DFT results

At the rev-vdW-DF2 level, the band of the O-H stretch of hydrogen-bonded OH bonded to Si (the highest in wavenumber of 3 such; one mode per cell) at the reacting site after the step O-H* + SiMe3(NEt2) → O-SiMe2(NEt2)* + CH4 on a-SiO2 surface at a coverage of 4.1 OH/nm² (1.5 nm² cell) (remark: one small patch, and a learned potential made the glass; the product may have lower forms) shows a mean length of the stretching bonds of 0.993 Å.